Computed values

* reaction Ru(CH3NC(CH3)NCH2)(Me-amd)(CO)2* → Ru(Me-amd)(CO)2* + CH3NC(CH3)NCH2* on Ru(0001), Me-amd: N,N'-dimethylacetamidinate: r2SCAN+rVV10//rev-vdW-DF2 (remark: this method puts whole depositions too far uphill) reaction energy (each species adsorbed separately) -0.55 eV
* loss of one I atom from adsorbed RhI2 to the Rh(111) surface, leaving RhI* and I*: optB88-vdW//rev-vdW-DF2 (remark: this method puts whole depositions too far uphill) reaction energy (each species adsorbed separately) 0.26 eV
* methylated amorphous SiO2 (a model of SiOCH), with 2.8 Si-CH3 and 1.4 OH per nm², reaction O-H* + Ru(EtCp)2 → O-Ru(EtCp)* + EtCpH (Ru(EtCp)2 = bis(ethylcyclopentadienyl)ruthenium) at a full inhibitor layer of (dimethylamino)dimethyl(3,3,3-trifluoropropyl)silane (bound by SiMe2(C2H4CF3)(NMe2) + H* → SiC5H10F3* + C2H7N; 0.7 per nm²), 1.45 nm² cell: ωB97M-V//r2SCAN+rVV10 (remark: not checked against measurements; includes a rearrangement of the surface; one patch of a glass that a learned potential made; the slab may have a lower form) reaction energy (from the separated reactants to the adsorbed products) 1.13 eV, reaction energy (from the separated reactants to the separated products) 2.49 eV
* Mo((CH3)3CN)2* → Mo((CH3)3CN)* + (CH3)3CN* on the Mo(321) surface: RPBE//rev-vdW-DF2 (remark: this method puts whole depositions too far uphill) reaction energy (each species adsorbed separately) -0.41 eV
* Si(100)-(2×1), with one H on each dimer atom, reaction Si-H* + SiH3Cl → Si-Cl* + SiH4, 1.18 nm² cell: ωB97M-V//r2SCAN+rVV10 with a CCSD(T) cluster correction (remark: not checked against measurements) reaction energy (from the separated reactants to the adsorbed products) -0.22 eV, reaction energy (from the separated reactants to the separated products) -0.04 eV, desorption energy of the gaseous product 0.18 eV